First-principles data

AgK3Rb2O2Te (No. 25), (100)-plane biaxial strain: +2%
functional: HSE
theoretical minimum direct band gap: 2.582 eV

HfZnO3 (No. 161)
functional: vdW-DF-C09
remark: doubtful: it includes the strain energy of another functional's geometry
formation energy from the elements: -2.99 eV per atom